formula, space group, system, method, remark, result
PdGaO2, R-3m, -, PBEsol, -, volume 11.2 Å³ per atom
Ba2Mn2FeCoP4, C222, -, r2SCAN, "doubtful: a missing or small moment may come from starting with too little spin, or none", mean distance from Co to its 4 nearest neighbours 2.209 Å
ordered Ta1.5Nb0.5C, Pm, -, HSE06, -, density of states within about 0.2 eV of the Fermi level 0.217 states/eV per atom
zinc zirconate, R3c, -, MACE-MPA-0 (machine-learned potential), -, volume 12.2 Å³ per atom
KVI3, P63/mmc, -, B3LYP, not the ground state, lowest optical phonon at the zone centre (negative if imaginary) -33.73 cm⁻¹
Nb8Ni3Ru, C2/m, -1% biaxial strain in the (001) plane, r2SCAN, -, longest distance from Ni to its first shell of neighbours 2.834 Å; strain normal to the (001) plane 1.097 %
RbMgH2F, P4/mmm, -, PBEsol+D4, without LO-TO splitting, highest zone-center phonon 1114 cm⁻¹
CdInGaSe2Te2, C2, -, r2SCAN, -, electron effective mass 0.16 electron masses
Al2GaBAs4, Pmm2, -, PBEsol, -, longitudinal speed of sound in a polycrystal 5.752 km/s; transverse speed of sound in a polycrystal 3.318 km/s; elastic Debye temperature 401.4 K
ordered Cd0.25Hg0.25Zn0.5Te, Cm, -, SevenNet-0 (machine-learned potential), -, transverse speed of sound in a polycrystal 1.390 km/s; elastic Debye temperature 145.5 K
Hf3Ru6In2Ga, Immm, -, MACE-MPA-0 (machine-learned potential), -, shear modulus (Hill average) 95.99 GPa; Young's modulus (Hill average) 246.7 GPa; highest zone-centre vibration of the computed cell 216.2 cm⁻¹; energy of mixing from HfRu2In and HfRu2Ga in the Fm-3m structure 10.13 meV/atom; Poisson's ratio (Hill average) 0.285; longitudinal speed of sound in a polycrystal 5.115 km/s
In2GaAl3Se3S3, P31m, -, HSE06+D3, -, density 3.923 g/cm³; mean distance to the nearest neighbour 2.419 Å; lattice constant a 6.490 Å; lattice constant c 8.277 Å; mean distance from Ga to its 4 nearest neighbours 2.458 Å; mean distance from In to its 4 nearest neighbours 2.605 Å
tetragonal AIS, -, "[100], [001] shear strain component = +3%", B3LYP, -, lowest optical phonon at the zone centre (negative if imaginary) 41.89 cm⁻¹
Ba2Zn2AsSbF2, P4mm, -, HSE06, -, volume 23.0 Å³ per atom
CuHg2InSe4, I-42m, -, PET-OMat-S (machine-learned potential), -, bulk modulus 47 GPa
Ti3Ru3IrRh2Al3, Imm2, -, LDA, doubtful: it includes the strain energy of another functional's geometry, formation energy -0.96 eV per atom
MgCd3SeTe3, P3m1, "+1.5% uniaxial strain along [11-20], other dimensions held", PET-MAD-S 1.6 (machine-learned potential), -, lowest optical phonon at the zone centre (negative if imaginary) 23.40 cm⁻¹
Ti2W2C3, C2/m, -, r2SCAN, -, density 10.54 g/cm³; mean distance to the nearest neighbour 2.097 Å; lattice constant a 10.06 Å; lattice constant b 3.038 Å; lattice constant c 5.249 Å; β of the conventional cell 101.2 °
BaPbLu4O8, Amm2, +3% biaxial (001) strain at constant perpendicular cell length, DD-PBE0+SOC, -, calculated band gap 4.39 eV
chalcopyrite copper gallium selenide, I-42d, "(110) biaxial strain, ε = +0.75%", PBEsol, -, lowest optical phonon at the zone centre (negative if imaginary) 64.35 cm⁻¹
ZnTlAlSeS2Te, P1, -, PET-OMat-S (machine-learned potential), -, volume 26.9 Å³ per atom
Zr4W4Al3Ga, Amm2, -, PBEsol, without LO-TO splitting, highest zone-center phonon 368 cm⁻¹
Ta6NiPt3, Amm2, -, r2SCAN, -, volume 16.5 Å³ per atom
SrCd2O3, Immm, -, MACE-MPA-0+D3(BJ) (machine-learned potential), -, lowest optical phonon at the zone centre (negative if imaginary) -119.7 cm⁻¹